MACE-MPA-0 (machine-learned potential) predicts that a neutral Al antisite on the Ga site in CuAu-ordered Al$_{0.5}$Ga$_{0.5}$As (P$\bar{4}$m2) (32-atom cell, from the pure elements) has a formation energy of -0.26 eV.

SevenNet-0 (machine-learned potential) predicts that a neutral Sn-on-Pb antisite (site 1 of 2) in Pb4SnSe5 (C2/m) (30-atom cell, from the pure elements) has a formation energy of 0.28 eV.

PET-OMat-S (machine-learned potential) gives a neutral missing Zr atom in cubic Laves phase Zn$_2$Zr (24-atom cell, Zn-rich) a formation energy of 1.31 eV.

r2SCAN meta-GGA gives a neutral missing Ge atom (next to 1 Ge and 3 Si) in ordered Ge$_{0.375}$Si$_{0.625}$ (Cmm2) (32-atom cell, Ge-rich) a formation energy of 3.66 eV.

SevenNet-l3i5 (machine-learned potential) gives a neutral missing Te atom (next to 3 Cd and 1 Mg) in ordered Mg$_{0.5}$Cd$_{0.5}$Te (R3m) (28-atom cell, from the pure elements) a formation energy of 2.51 eV.

PET-OMat-S (machine-learned potential) gives a neutral missing Cu atom in AlCuPt$_2$ (P4/mmm) (32-atom cell, from the pure elements) a formation energy of 1.05 eV.

r2SCAN meta-GGA gives a neutral missing Ta atom (site 2 of 2) in Al$_{18}$Ta$_4$WTi (Cmmm) (48-atom cell, from the pure elements) (remark: doubtful: it includes the strain energy of another functional's geometry) a formation energy of 1.91 eV.

DFT-LDA gives a neutral missing N atom (site 2 of 2) in BN (boron nitride) (P$\bar{6}$m2) (48-atom cell, B-rich) (remark: doubtful: it includes the strain energy of another functional's geometry) a formation energy of 5.49 eV.

DFT (PBE) predicts that a neutral missing As atom (site 1 of 2) in Ga$_3$PAs$_2$ (P3m1) (24-atom cell, from the pure elements) has a formation energy of 2.88 eV.

PET-OMAD-S (machine-learned potential) predicts that a neutral missing Ga atom (site 3 of 4) in ordered Ga$_{0.8}$Al$_{0.2}$As (Cm) (30-atom cell, from the pure elements) has a formation energy of 3.19 eV.

DFT (PBEsol) predicts that a neutral missing Sr atom in rock-salt strontium oxide (32-atom cell, Sr-rich) has a formation energy of 7.72 eV.

MACE-MPA-0+D3(BJ) (machine-learned potential) predicts that a neutral Mo vacancy (site 1 of 3) in WMo3S4Se4 (P3m1) (36-atom cell, from the pure elements) has a formation energy of 4.48 eV.

DFT (PBEsol) predicts that a neutral missing Te atom (next to 1 Cd and 3 Zn) in Zn$_2$CdSTe$_2$ (Cm) (36-atom cell, from the pure elements) has a formation energy of 2.83 eV.

r2SCAN meta-GGA predicts that a neutral C antisite on the Si site in 2H-silicon carbide (P6$_3$mc) (under -0.75% of biaxial strain in the (0001) plane, 36-atom cell, C-rich) (remark: doubtful: it includes the strain energy of another functional's geometry) has a formation energy of 3.02 eV.

DFT-LDA gives a neutral missing Sb atom (site 2 of 2) in GeSb$_2$Te$_4$ (GST124) (R3m) (28-atom cell, from the pure elements) a formation energy of 0.86 eV.

rev-vdW-DF2 predicts that a neutral Mo-on-W antisite in WMoS2Te2 (P3m1) (24-atom cell, from the pure elements) has a formation energy of -0.46 eV.